{"formula": "hydroxylated monoclinic HfO2(-111), with 2.3 terminal OH and 2.3 bridging OH per nm²", "case": "Cl atom (bonded to Hf of the surface; accepting an H bond from O) of reacted SiMe2Cl2 (split into C2H6ClSi (on Hf and O) and Cl (on Hf)), coverage 0.76 per nm²", "xc": "r²SCAN ΔSCF on r²SCAN+rVV10 geometries", "remark": "not checked against measurements; other products may be lower", "core-level Cl 2p3/2 binding-energy shift (relative to Cl bonded to Si in gaseous SiMe2Cl2) [eV]": -2.91, "initial-state part of the Cl 2p3/2 shift (relative to Cl bonded to Si in gaseous SiMe2Cl2) [eV]": -1.42, "final-state (screening) part of the Cl 2p3/2 shift (relative to Cl bonded to Si in gaseous SiMe2Cl2) [eV]": -1.49}